Calculated properties

crystal, symmetry, theory, remark, net spin moment [μB per atom]
InPd2Hf2, No. 127, r²SCAN, -, 0.00
WCd2MgO6, No. 87, HSEsol, -, 0.00
Sc5MnSi2, Cmcm, GGA-PBE, -, 0.00
CoRb2O2, No. 139, r²SCAN+rVV10, the magnetic order is undecided, 0.00
Pb3Zn3Ca2Sr, No. 156, r²SCAN, -, 0.00
InFeO3, No. 160, r²SCAN+U, -, 0.00
GaFe3As, No. 187, GGA-PBE, -, 1.12
Li2PO2N, Cmc21, HSE06, -, 0.00